First-principles data

Si, O-Se pair (O_i–Se_Si), charge +1, spin 1/2, about Cs symmetry, nucleus: Si with 3 Si at 2.34 Å and 1 Se at 2.43 Å, 4.22 Å from the atom with the most spin
functional: DD-PBE0 on HSE06 geometries
remark: probably depends on the cell's size; the isotropic part lacks core polarization
²⁹Si isotropic hyperfine coupling constant: -4.65 MHz
A_dip(²⁹Si) (A∥ = A_iso + 2A_dip): -6.81 MHz

4H-CSi, Os substituting for Si (Os_Si), 4H polytype, charge +1, spin 1/2, on the quasi-cubic site of Si, about Cs symmetry, nucleus: Si with 4 C at 1.87 to 1.90 Å, 3.14 Å from the atom with the most spin, mean of 2 alike
functional: HSE06
remark: the isotropic part lacks core polarization
²⁹Si isotropic hyperfine coupling constant: -25.0 MHz
A_dip(²⁹Si) (A∥ = A_iso + 2A_dip): -3.40 MHz